| formula | system | functional | remark | result |
|---|---|---|---|---|
| surface-hydroxylated (0001) α-Al₂O₃ (areal density of bridging OH = 15.3 nm⁻²) | Cl atom (in Cl4Si2; bonded to Si; accepting an H bond from O; one of 3 alike) of the adsorbed product of the step O-H* + O-Si(SiCl3)Cl2* → (O)2Si(SiCl3)Cl* + HCl (earlier: Si2Cl6 binds at O-H and loses Cl as HCl; SiCl3 = trichlorosilyl), adsorbate coverage of 0.73 per nm² | HSE06 ΔSCF on r²SCAN+rVV10 geometries | not checked against measurements; the product may have lower forms | core-level Cl 2p3/2 binding-energy shift (relative to Cl bonded to Si in gaseous Si2Cl6) -2.09 eV |
| bare Au(111) slab | Cl atom (bonded to 3 Au of the surface) of the adsorbed product of the step MoO2Cl2 → MoO2Cl* + Cl*, adsorbate coverage of 0.86 per nm² | RPBE ΔSCF on r²SCAN+rVV10 geometries | not checked against measurements; the real surface's full reconstruction is left out; the product may have lower forms | core-level Cl 2p3/2 binding-energy shift (relative to Cl bonded to Mo in gaseous MoO2Cl2, after adding the adsorbate-free surface's work function) -3.89 eV |
| amorphous HfO2 with 6.7 F per nm² | Cl atom (bonded to 2 Hf of the surface) of reacted Si2Cl6 (split into Cl5FSi2 (with F from the slab, on Hf) and Cl (on Hf)), coverage 0.84 per nm² | r²SCAN ΔSCF on r²SCAN+rVV10 geometries | not checked against measurements; one small patch, and a learned potential made the glass; the surface is metastable, as it has a lower form; other products may be lower | core-level Cl 2p3/2 binding-energy shift (relative to Cl bonded to Si in gaseous Si2Cl6) -1.88 eV; initial-state part of the Cl 2p3/2 shift (relative to Cl bonded to Si in gaseous Si2Cl6) -0.52 eV; final-state (screening) part of the Cl 2p3/2 shift (relative to Cl bonded to Si in gaseous Si2Cl6) -1.36 eV |
| bare NiAl(110) | Cl atom (bonded to Ta) of intact adsorbed TaCl5, coverage 1.08 per nm² | PBEsol ΔSCF on r²SCAN+rVV10 geometries | not checked against measurements; a charge-transfer final state, so the main line may lie higher | core-level Cl 2p3/2 binding-energy shift (relative to Cl bonded to Ta in gaseous TaCl5, a mean over 5 such atoms, after adding the adsorbate-free surface's work function) -3.39 eV |
| (101) face of alpha-cristobalite SiO₂ with 2.4 O-bound trimethylsilyl groups and 2.4 OH groups per square nanometre | Cl atom (in Cl2Si; bonded to Si; one of 2 alike) of reacted SiCl2 (turned into CH3Cl2Si (with CH3 from the slab, on Si)), adsorbate coverage of 0.61 per nm² | r²SCAN ΔSCF on r²SCAN+rVV10 geometries | not checked against measurements; one of several forms of this termination; other products may be lower | core-level Cl 2p3/2 binding-energy shift (relative to Cl bonded to Si in gaseous SiCl2) -1.80 eV; initial-state part of the Cl 2p3/2 shift (relative to Cl bonded to Si in gaseous SiCl2) -0.90 eV; final-state (screening) part of the Cl 2p3/2 shift (relative to Cl bonded to Si in gaseous SiCl2) -0.90 eV |
| Ru(0001) slab with an ordered (2×2) overlayer of O adatoms in threefold hcp positions (¼ monolayer) | Cl atom (in Cl3Si; bonded to Si, and to Ru of the surface; one of 4 alike) of the adsorbed product of the step Si2Cl6 → SiCl3* + SiCl3* (SiCl3 = trichlorosilyl), adsorbate coverage of 0.99 per nm² | RPBE ΔSCF on r²SCAN+rVV10 geometries | not checked against measurements; the product may have lower forms | core-level Cl 2p3/2 binding-energy shift (relative to Cl bonded to Si in gaseous Si2Cl6, after adding the adsorbate-free surface's work function) -1.93 eV |
| fluorinated bixbyite Y₂O₃(111) at a bridging F coverage of 3.1 nm⁻² | Cl atom (in ClMoO2; bonded to Mo) of reacted MoO2Cl2 (split into ClMoO2 (on O and Y) and Cl (on Y)), adsorbate coverage of 0.52 per nm² | HSE06 ΔSCF on r²SCAN+rVV10 geometries | not checked against measurements; other products may be lower | core-level Cl 2p3/2 binding-energy shift (relative to Cl bonded to Mo in gaseous MoO2Cl2) -1.63 eV |
| pristine AlN(10-10) | Cl atom (in Cl4Si2; bonded to Si, and to Al of the surface; one of 2 alike) of reacted Si2Cl6 (split into Cl4Si2 (on Al and N) and 2 × Cl (on Al)), adsorbate coverage of 1.08 per nm² | HSE06 ΔSCF on r²SCAN+rVV10 geometries | not checked against measurements; other products may be lower | core-level Cl 2p3/2 binding-energy shift (relative to Cl bonded to Si in gaseous Si2Cl6) -0.99 eV |